First-principles data

At the RPBE on rescaled r2SCAN geometries level, (211) cleavage of copper (Cu) (Fm3̄m) (cut between atomic planes 0.73 Å apart) (remark: not checked against measurements) shows a relaxed work of separation W_sep in the 1×1 surface cell (both surfaces combined) of 2.56 J m-2, an unrelaxed cleavage energy (total for both faces) of 2.62 J m-2 and a peak cohesive stress in unrelaxed cleavage, approximated by the stress at r2SCAN's peak-stress opening of 17.4 GPa.